* ScGaN₂ (space group R3̄m): HSE cell parameter a 3.109 Å, c-axis lattice parameter 14.85 Å, calculated density 5.719 g/cm^3, mean NN distance 2.166 Å, shortest interatomic distance 2.151 Å